compound; space group; method; result
Ti2CrIr2PdAl2; P-4m2; DFT (r2SCAN); "sizes of spin moments (with spin-orbit coupling, Ti) 0.30 μB; sizes of spin moments (with spin-orbit coupling, Cr) 1.85 μB; net spin moment (with spin-orbit coupling) 1.09 μB per formula unit"
HgGdKSe3; Cmcm, no. 63; r2SCAN+rVV10; sizes of spin moments (with spin-orbit coupling, Gd) 6.96 μB
PtPd7Mn4; P-1, no. 2; DFT (r2SCAN); sizes of spin moments (with spin-orbit coupling, Mn) 4.10 μB
PtRh2CoLa8; P2/m, no. 10; DFT (r2SCAN); sizes of spin moments (with spin-orbit coupling, Co) 0.17 μB
PuYRb2O6; Fm-3m, no. 225; DFT (r2SCAN); sizes of spin moments (with spin-orbit coupling, Pu) 1.09 μB
NpInNa2Cl6; R3, no. 146; r2SCAN+U; "sizes of spin moments (with spin-orbit coupling, Np) 3.58 μB; net spin moment (with spin-orbit coupling) 3.88 μB per formula unit"
SnMnSr2O6; Fm-3m, no. 225; r2SCAN+U; sizes of spin moments (with spin-orbit coupling, Mn) 2.57 μB
Ta2CuF12; P-1, no. 2; r2SCAN+rVV10; "sizes of spin moments (with spin-orbit coupling, Cu) 0.80 μB; net spin moment (with spin-orbit coupling) 1.00 μB per formula unit"
AmGe2VO7; C2, no. 5; r2SCAN+U; "sizes of spin moments (with spin-orbit coupling, Am) 5.22 μB; sizes of spin moments (with spin-orbit coupling, V) 1.54 μB; net spin moment (with spin-orbit coupling) 7.83 μB per formula unit"
TlAg2RuCl8; P2/m; r2SCAN+rVV10; sizes of spin moments (with spin-orbit coupling, Ru) 0.72 μB
Pt6MnLa2B; R-3m, no. 166; DFT (r2SCAN); sizes of spin moments (with spin-orbit coupling, Mn) 3.91 μB
Zn4Pt5Mn; P4/mmm, no. 123; DFT (r2SCAN); sizes of spin moments (with spin-orbit coupling, Mn) 4.03 μB
Ta4TiS8; P6_3/mmc, no. 194; DFT (r2SCAN); sizes of spin moments (with spin-orbit coupling, Ti) 0.63 μB
FeYb2C4; Ibam, no. 72; DFT (r2SCAN); "sizes of spin moments (with spin-orbit coupling, Yb) 0.13 μB; sizes of spin moments (with spin-orbit coupling, Fe) 2.18 μB"
Sn2Gd; Cmcm, no. 63; DFT (r2SCAN); sizes of spin moments (with spin-orbit coupling, Gd) 7.14 μB
SrMnSb2; P4/nmm; r2SCAN+rVV10; sizes of spin moments (with spin-orbit coupling, Mn) 4.13 μB